Calculated properties

Q: What does SevenNet-0 (machine-learned potential) give for CuHg2InSe4 (I-4, No. 82) (biaxially strained by -0.5% in the (001) plane)?
A: The lowest optical phonon at the zone centre (negative if imaginary) is 24.67 cm⁻¹.

Q: What does r²SCAN+rVV10 give for Na2PbGeTe4 (I-42m)?
A: The hole mass (harmonic mean over directions) is 0.419 m_e.

Task: estimate the DFT (r2SCAN) result for AsIn4PSb2 (I-4, No. 82).
Answer: lowest optical phonon at the zone centre (negative if imaginary) 48.31 cm⁻¹, mean lattice thermal conductivity at 300 K 12.88 W/(m K), lattice thermal conductivity across the c axis at 300 K 12.95 W/(m K), lattice thermal conductivity along the c axis at 300 K 12.74 W/(m K) and mean lattice thermal conductivity at 300 K with a single isotope of each element 12.91 W/(m K)

Q: What does DFT (r2SCAN) give for C15 ZrCo2 (Fd-3m) (-1.6% uniaxial strain along [001])?
A: The calculated band gap is 0.00 eV.

Task: estimate the DFT (PBEsol) result for SrCaAu2Al2 (P-3m1) (remark: without LO-TO splitting).
Answer: top optical phonon 280 cm-1

Task: estimate the DFT (PBEsol) result for SiS2 (Pna21) (+1.5% biaxial strain in the (001) plane).
Answer: energy relative to the unstrained cell 1.873 meV/atom and mean in-plane stress, positive in tension 0.892 GPa

Q: What does DFT (PBEsol) give for KBaAs (F-43m)?
A: The shear modulus (Hill average) is 11.46 GPa, the Young's modulus (Hill average) is 29.74 GPa, the elastic constant C11 is 45.63 GPa, the elastic constant C12 is 13.93 GPa and the elastic constant C44 is 9.21 GPa.

Q: What does DFT (r2SCAN) give for FeHgNNi2 (P4/mmm, No. 123) (in the unit cell of FeNi2ZnN)?
A: The mean distance to the nearest neighbour is 2.031 Å and the mean distance from the Hg site to its 12 nearest neighbours is 2.661 Å.